crystal	system	method	remark	NQCC C_Q for Ga-71 [MHz]	quadrupolar asymmetry parameter ηQ
a-InGaZnO4 (low density, 5.24 g/cc)	Ga atom (bonded to 4 O; 1.80 Å from the defect) at an O vacancy (charge 0; the missing O was bonded to 2 Ga and 1 Zn; nearest metals Ga at 1.7 Å, Ga at 1.8 Å, Zn at 1.9 Å, Zn at 2.9 Å and Zn at 3.6 Å)	r2SCAN meta-GGA	such values missed their lab check; a learned potential made the glass	-18.6	0.83